First-principles data

Q: What does r2SCAN+rVV10 give for a bromine substitutional on antimony (Br_Sb) in InSb-I?
A: The Bader charge on Br for defect charge state q = +2 is -0.63 e.

Q: What does r2SCAN+rVV10 give for Br on Sb's site in Al4Sb3As (space group P-43m) (an ordered alloy)?
A: The Bader charge on Br for defect charge state q = +2 is -0.87 e and the Bader charge on Br for defect charge state q = 0 is -0.92 e.

Q: What does r²SCAN give for Br on O's site in rhombohedral YOF (space group R-3m) (remark: this charge state isn't settled)?
A: The Bader charge on Br for defect charge state q = +1 is -0.65 e, the Bader charge on Br for defect charge state q = -1 is -0.68 e, the Bader charge on Br for defect charge state q = -2 is -0.69 e and the Bader charge on Br for defect charge state q = -3 is -0.70 e.